Task: estimate the SOGGA result for HfAg4Zn in F-43m.
Answer: heat of formation 0.14 eV per atom

Q: What does HSE06 give for Sr2HfSnS6 in P4mm (remark: doubtful: it includes the strain energy of another functional's geometry)?
A: The heat of formation is -1.42 eV per atom.

Task: estimate the WC result for Ca3Al3Sn2NbO14 in P321 (remark: doubtful: it includes the strain energy of another functional's geometry).
Answer: heat of formation -2.65 eV per atom

Task: estimate the SevenNet-0 (machine-learned potential) result for Ba3ScPt4 in P4/mmm.
Answer: heat of formation -0.78 eV per atom

Q: What does RPA@r²SCAN give for rock-salt HgO in Fm-3m (started as rocksalt) (remark: doubtful: it includes the strain energy of another functional's geometry)?
A: The heat of formation is -0.27 eV per atom.
Experimentally, HgO (Pnma) has a formation enthalpy of -90.7 kJ/mol, or -0.47 eV/atom (298.15 K, red form).

Q: What does r2SCAN give for LaCa6 in R-3?
A: The heat of formation is 0.05 eV per atom.

Task: estimate the SevenNet-0 (machine-learned potential) result for Be3HgZn3Te7 in R3m.
Answer: heat of formation -0.36 eV per atom

Q: What does N12 give for ScAl4N5 in Imm2?
A: The heat of formation is -1.23 eV per atom.

Task: estimate the r²SCAN+SOC result for Zr6C3N in C2 (remark: doubtful: it includes the strain energy of another functional's geometry).
Answer: heat of formation -1.08 eV per atom

Q: What does r2SCAN give for LaCr2AlO6 in R3 (remark: not the ground state)?
A: The heat of formation is -2.88 eV per atom.

Q: What does LDA give for AlGa4NSb4 in R3m (remark: doubtful: it includes the strain energy of another functional's geometry)?
A: The heat of formation is -0.03 eV per atom.

Q: What does rev-vdW-DF2 give for AuSnBi in F-43m?
A: The heat of formation is -0.06 eV per atom.

Q: What does LDA give for In2Ga5P7 in R3m (remark: doubtful: it includes the strain energy of another functional's geometry)?
A: The heat of formation is -0.31 eV per atom.

Q: What does revTPSS give for Hf2CN in Pmm2 (remark: doubtful: it includes the strain energy of another functional's geometry)?
A: The heat of formation is -1.56 eV per atom.

Q: What does PET-OMat-S (machine-learned potential) give for Au4Pb in I4/mmm?
A: The heat of formation is 0.17 eV per atom.

Q: What does OFR2 give for Ca2Ni2O5 in P4/mmm (remark: doubtful: it includes the strain energy of another functional's geometry)?
A: The heat of formation is -1.85 eV per atom.

Task: estimate the SevenNet-0 (machine-learned potential) result for HfSn2SiO8 in Pmmn.
Answer: heat of formation -2.31 eV per atom

Q: What does SCAN+rVV10 give for Mo2TiSe6 in P-31m?
A: The heat of formation is -0.69 eV per atom.

Task: estimate the r²SCAN+D3(BJ)-ATM result for Sc3Y2Al2N7 in R3m.
Answer: heat of formation -1.82 eV per atom

Q: What does r²SCAN+rVV10 give for Ca2MnSbO6 in C2/m (remark: not the ground state)?
A: The heat of formation is -2.55 eV per atom.

Q: What does PBEsol give for Ag4AlGaB2S8 in C2?
A: The heat of formation is -0.47 eV per atom.

Q: What does LDA give for InAlB2N4 in I-42m?
A: The heat of formation is -0.74 eV per atom.

Task: estimate the SCAN result for CaHgAs in C2/m (remark: doubtful: it includes the strain energy of another functional's geometry).
Answer: heat of formation -0.79 eV per atom

Task: estimate the AM05 result for Ir2Rh4Al3Ga3 in Pmmm (remark: doubtful: it includes the strain energy of another functional's geometry).
Answer: heat of formation -0.83 eV per atom

Task: estimate the rVV10 result for HfNbSe3Te in Pm.
Answer: heat of formation -0.87 eV per atom

Q: What does LDA give for Mg2ZnSnSe4 in Pmm2 (remark: doubtful: it includes the strain energy of another functional's geometry)?
A: The heat of formation is -0.78 eV per atom.

Task: estimate the LAK result for Nb3WPt8 in Immm (remark: doubtful: it includes the strain energy of another functional's geometry).
Answer: heat of formation -0.60 eV per atom

Q: What does PET-OMat-S (machine-learned potential) give for WMoRuNi in Pmm2?
A: The heat of formation is 0.04 eV per atom.

Task: estimate the HSE06 result for Ir3Ni3Cu in Cm (remark: doubtful: it includes the strain energy of another functional's geometry).
Answer: heat of formation 0.15 eV per atom

Task: estimate the HSE06 result for CsRbCa2Bi2 in P4mm.
Answer: heat of formation -0.82 eV per atom

Task: estimate the r2SCAN result for VSTe in P2/m (remark: doubtful: it includes the strain energy of another functional's geometry).
Answer: heat of formation -0.73 eV per atom

Task: estimate the r²SCAN+D3(BJ) result for NbW3S4Se4 in Imm2.
Answer: heat of formation -0.88 eV per atom